Task: estimate the transition-state theory on rev-vdW-DF2//r²SCAN+rVV10 (no better than guessing on published processes) result for the initial uptake of tetrakis(dimethylamido)hafnium after the inhibitor (dimethylamino)trimethylsilane (100 Pa; a full layer wherever it stays) on bare W(110) versus 4H-SiC(0001), with one OH on each top Si atom (precursor pressure of 10 Pa) (remark: this method missed its lab check on sticking probabilities; first steps on ideal surfaces, not a film's selectivity; this approach missed its lab check on selectivity; uptake on W(110) may be too high; uptake on hydroxylated SiC may be too high).
Answer: base-10 logarithm of the W(110)-to-hydroxylated-SiC uptake rate ratio at 150 °C -13.4, base-10 logarithm of the W(110)-to-hydroxylated-SiC uptake rate ratio at 250 °C -10.7 and base-10 logarithm of the W(110)-to-hydroxylated-SiC uptake rate ratio at 350 °C -8.9